organosilicate glass (SiCOH) in porous form (methyl:Si = 2:3, cell formula Si27C18O45H54), reaction Si-CH3 + H2S → Si-SH + CH4 of one molecule with one Si-CH3 bond, at one 1.84 Å bond picked as typical, with the attacked Si bonded to O at 1.62, O at 1.62, O at 1.64 and C at 1.84 Å, and the leaving C to H at 1.09, H at 1.09, H at 1.09 and Si at 1.84 Å at angles of 111°, 111° and 111° to the bond; rev-vdW-DF2 on r²SCAN+rVV10 geometries (remark: barely checked against measurements; the glass is a bond-switching model; probably about 0.2 eV too low, to judge by coupled cluster on molecules); transition-state energy (relative to the free gas and the empty glass): 2.21 eV; activation barrier (from the molecule's lowest state beside the bond): 2.51 eV